Computed values

DFT-r2SCAN gives MgCuZn (Imma, No. 74) an absorption of a small sphere in water (400 to 700 nm) of 15 μm²/μm³ and an absorption of a small sphere in water (700 to 1350 nm) of 2.5 μm²/μm³.